Computed values

alpha-Bi2SeO5, (100) biaxial strain, ε = -1.6%; r2SCAN+D3(BJ); strain energy per atom 2.746 meV atom⁻¹; direction-averaged in-plane stress σ_ip (positive for tension) -1.767 GPa
YAl3O6 (R3), +1.5% uniaxial strain along [0001]; GGA-PBEsol; strain energy per atom 1.830 meV atom⁻¹; longitudinal stress in uniaxial tension (+) or compression (−) 4.068 GPa
Ca5Se4Te (I4/m), -3% biaxial strain in the (001) plane; PET-OMAD-S+D3(BJ) (machine-learned potential); strain energy per atom 22.36 meV atom⁻¹; direction-averaged in-plane stress σ_ip (positive for tension) -5.154 GPa
ScGa2AlN4 (Amm2), +1.5% uniaxial strain along [100], other dimensions held; mBEEF; strain energy per atom 2.702 meV atom⁻¹; longitudinal stress in uniaxial tension (+) or compression (−) 5.295 GPa